First-principles data

r2SCAN predicts that rhombohedral HgGa4P4Se (R3m) has a ΔHf of -0.45 eV per atom.
HSE06 gives Cs2TiF6 (Fm-3m) a theoretical band gap Eg of 7.43 eV.
r²SCAN+rVV10 gives monoclinic Cu3Hg2S2Cl3 (C2/m) a net magnetization of 0.00 Bohr magnetons per atom.
r²SCAN+U gives rhombohedral Ac8Co7TeO24 (R-3) a net magnetization of 0.42 Bohr magnetons per atom.
spin-polarised G₀W₀@HSE06 gives MgFeO2 (I41/a) (start: HSE06) an onset of empty d states above EC in HSE06-based G0W0 of 0.00 eV.
PBEsol gives monoclinic MgCoH7 (C2/c) a ΔHf of -0.07 eV per atom.
PBEsol gives triclinic K4(CO3)(O2) (P-1) a net magnetization of 0.00 Bohr magnetons per atom.
r2SCAN predicts that B13C2 (R-3m) has a density of 2.50 g/cm³, a signed distance to the hull of all other phases (positive above) of 1219 meV atom⁻¹, a cohesive energy of 5.25 eV per atom and a density of states at the Fermi level of 0.15 per eV per atom. Experimentally, B6.5C (alloy, R-3m) has a density of 2.44 g/cm³ (X-ray).
r²SCAN+U gives trigonal Li3Mn2In3O8 (P3m1) a cell volume per atom of 11.5 Å³/atom.
r²SCANh predicts that tetragonal KNaO (P4/nmm) has a theoretical smallest direct gap of 3.95 eV, a density of 2.69 g/cm³ and a signed distance to the hull of all other phases (positive above) of 1 meV atom⁻¹.
PBE predicts that cubic K2NbVF6 (Fm-3m) has a net magnetization of 0.00 Bohr magnetons per atom.
HSE06 gives cubic Rb2Pb2S3 (I213) a theoretical band gap Eg of 2.12 eV.